Calculated properties

formula & symmetry & method & cohesive energy of the solid [eV per atom] & DOS at E$_{F}$ [per eV per atom] \\
\hline
Ba5In2Ga2Sn4Br2 & R-3m & r²SCAN+rVV10 & 3.66 & 0.134 \\
TiTa$_{2}$B$_{6}$ & P6/mmm, no. 191 & r²SCAN & 7.26 & 0.237 \\